First-principles data

- TaSe2, sheet: GGA-PBEsol near-Fermi-level density of states (DOS, window half-width ≈ 0.2 eV) 0.609 states/eV per atom
- Zr2N2O (I4/mmm, #139): GGA-PBEsol (remark: doubtful) CBM effective mass 0.32 m0
- In5GaP6 (Pm): GW (G0W0@PBE) computed smallest valence-to-conduction band gap at the same k-point 1.362 eV
- Fe5Co4Pd (P4/mmm), +2% biaxial strain in the (001) plane: GGA-PBE mean atomic volume 12.1 A^3/atom
- ZnSn2HgO4 (P4mm, #99): SevenNet-0 (machine-learned potential) (remark: doubtful: it includes the strain energy of another functional's geometry) ΔH_f -0.91 eV atom⁻¹
- Li2H2SbCl (Pm, #6), at 7.5 GPa: GGA-PBE mean atomic volume 13.0 A^3/atom
- Mo3CrO12 (Pm, #6), +1% uniaxial deformation along [010], cell otherwise fixed: rVV10 (remark: doubtful: the k-points may have missed a band edge, or a crossing of bands) CBM effective mass 1.68 m0
- TaNBr (Cmmm, #65), at 4 GPa: GGA-PBE mean atomic volume 17.0 A^3/atom